Calculated properties

We ran r²SCAN on La3Ti2Ge2Si2N11 in Pba2 and found that its formation energy is -1.30 eV per atom. We ran r2SCAN+U on MgV4O9 in P4/n (remark: without LO-TO splitting) and found that its highest zone-center phonon is 1015 cm⁻¹. We ran r²SCAN on TiNiPt2 in P4/mmm and found that its bulk modulus is 243 GPa. When the (001) surface of Pd4Pt16As5Se11 in P1 is calculated with r²SCAN, the surface energy is 0.80 J/m². We ran r2SCAN0 on strontium metaborate (SrB2O4) in Pbcn and found that its formation energy is -2.96 eV per atom. When CuScO3 in R3c is calculated with r2SCAN+U, the largest atomic moment is 0.89 μB, the magnetisation is 0.00 T and the lead of parallel spins over the best other order is -146 meV per magnetic atom. We ran r²SCAN on KNaTaWO6 in R-3m and found that its density is 7.13 g/cm³, its energy above competing phases is 20 meV/atom, its cohesive energy is 6.09 eV/atom and its states at Fermi level is 0.16 per eV per atom. When NbVO5 in P21/c is calculated with r2SCAN+U+rVV10, the magnetic moment is 0.00 μB per atom. When CsB6As5 in C2/m (temperature: 300) is calculated with r²SCAN, the share of the heat-carrying phonons' scattering that is by four-phonon collisions at 300 K by the Boltzmann equation in r2SCAN is 7.0 % and the free path beyond which half of the heat is carried at 300 K by the Boltzmann equation in r2SCAN is 19.5 nm. When copper (Cu) in Fm-3m is calculated with linear response in r2SCAN, the electron-phonon coupling λ is 0.13. Experimentally, Cu (Fm-3m) has an electron–phonon coupling constant of 0.13 (average over Fermi surface). We ran r²SCAN on the (110) surface of thallium gallium telluride (TlGaTe2) in I4/mcm and found that its ionization energy is 4.60 eV. When Sn2GeRuS4 in P1 is calculated with r²SCAN, the formation energy is -0.40 eV per atom. When CaC7 in Cmmm (spin-orbit: if heavy) is calculated with linear response in r2SCAN, the electron-phonon coupling λ in r2SCAN, with any correction for spin-orbit coupling is 1.04. We ran G0W0@r2SCAN on TiWN2 in P4/mmm and found that its lifetime of electrons at 2 eV by G0W0 is 3.0 fs, its inelastic mean free path of electrons at 2 eV by G0W0 is 0.9 nm, its inelastic mean free path of electrons at 5 eV by G0W0 is 0.6 nm, its lifetime of holes at 2 eV by G0W0 is 4.0 fs and its inelastic mean free path of holes at 2 eV by G0W0 is 3.7 nm. When LuS2 in P4/nmm is calculated with vdW-DF3-opt2, the volume is 18.5 Å³ per atom. We ran r²SCAN on the (001) surface of MgCdZn2As4 in P21 and found that its surface energy is 0.51 J/m². We ran r2SCANh on Ni4In7SnO16 in P2/m (remark: the magnetic order is undecided) and found that its magnetic moment is 0.00 μB per atom. When SrCa2Al2Ge2 in Immm is calculated with r²SCAN, the phonon-limited resistivity at 300 K is 45.2 μΩ cm. When SnGeSe2 in R3m is calculated with r2SCAN+rVV10, the density is 5.55 g/cm³, the energy above competing phases is 37 meV/atom and the cohesive energy is 3.56 eV/atom. When the (110) surface of Fe7Ga4Al20 in Pm-3 (spin-paired calculation) is calculated with r²SCAN (remark: may be polar), the surface energy is 1.70 J/m². We ran r2SCAN+U on CdMnO3 in Pnma and found that its bulk modulus is 198 GPa. When wurtzite iron mononitride is calculated with GGA-PBEsol, the magnetic moment is 0.00 μB per atom. We ran HSE on Li2BeSi5 in P212121 and found that its computed least direct gap is 0.78 eV. When Cs2InSb2 in Pnma (temperature: 300) is calculated with Boltzmann equation in r2SCAN+rVV10, the mean lattice thermal conductivity in r2SCAN with dispersion forces at 300 K is 0.28 W/(m K), the lattice thermal conductivity in its worst direction at 300 K by the Boltzmann equation in r2SCAN is 0.24 W/(m K), the ratio of the best direction's lattice thermal conductivity to the worst's at 300 K by the Boltzmann equation in r2SCAN is 1.30, the mean width of the phonons, as a share of their frequency, at 300 K by the Boltzmann equation in r2SCAN is 3.37 % and the share of the lattice thermal conductivity that is tunnelling between modes at 300 K by the Boltzmann equation in r2SCAN is 32.83 %.